Calculated properties

CuAgLaGe2 in I-4m2, (100) slab, film 6.4 angstroms in thickness by HSE06 (remark: doubtful) => DOS within ~0.2 eV of EF 0.330 states/eV per atom
Y3O4Br in Cmcm, S substituting for Br, 1 in 4 by HSE06 => a-axis lattice constant 4.054 angstrom, b-axis lattice constant 11.67 angstrom, cell length c 11.59 angstrom, ⟨dNN⟩ (dopant site, 24-fold coordination) 3.593 angstrom, relative change in mean atomic volume -0.415 %
perovskite ScYO3 by r2SCAN => theoretical band-gap energy 5.1 eV [experiment: ScYO3 (amorphous): band gap = 6.0 eV (film)]
PtZrGe in Pnma, (001) slab, film 15.3 angstroms in thickness by optB86b-vdW => WF 4.2 eV
SnSc5Se4 in I4/m by HSE12 => theoretical band-gap energy 0.0 eV
arsenopyrite-type RhP2 in P21/c, (100) surface, 10.6 Å film by r2SCAN (remark: doubtful: the gap is so narrow that the bands may be crossed or inverted) => theoretical direct gap Eg,dir 0.210 eV
VTi2WC4 in R3m, (11-20) slab, film 7.5 angstroms in thickness by HSE06 => DOS within ~0.2 eV of EF 0.243 states/eV per atom
tetragonal Pb3O4, P_Pb center (6-fold site), 1-in-12 replacement by HSE06 => theoretical max. energy gap near EF 0.789 eV, theoretical E_gap (HOMO-LUMO) 0.000 eV [experiment: undoped Pb3O4 (red lead, P42/mbc): band gap = 2.14 eV]
VLi2F6 in P42/mnm, Pb_Li center, 1-in-8 replacement by HSE06 => theoretical E_gap (HOMO-LUMO) 0.000 eV, net spin magnetic moment per cell 5 μ_B, maximum spin magnetic moment on a single atom 1.599 μ_B
ordered Cs0.5Rb0.5LaO2 in P-6m2, (11-20) slab, film 5.6 angstroms in thickness by LDA => theoretical band-gap energy 1.2 eV
Fe5Ni6Cu in Cmmm, (010) surface, 15.8 Å film by EAM (force field) => γ_surf 1.7 J/m^2
Nb2Cu3O8 in P-1 by PBEsol (remark: not the ground state; doubtful) => spin polarisation near the Fermi level -8.29 %
Pb7F12Cl2 in P-6, neutral F vacancy (7-fold site), 42-atom cell, from the pure elements by PBEsol => formation energy 4.9 eV
half-Heusler ZrPdGe in F-43m, (110) surface, 8.6 Å film by r2SCAN => average nearest-neighbor distance 2.592 angstrom, extent of the slab's atomic coordinates along the surface normal 6.562 angstrom, shortest interatomic distance 2.557 angstrom
Ca2GeS4 in P21, Vac_S^0 center (site 1 of 4), supercell of 28 atoms by evGW@r²SCAN => theoretical max. energy gap near EF 4.184 eV, theoretical E_gap (HOMO-LUMO) 4.184 eV
WTiSi in Pnma by r²SCAN+SOC => atomic volume 15 Å³ per atom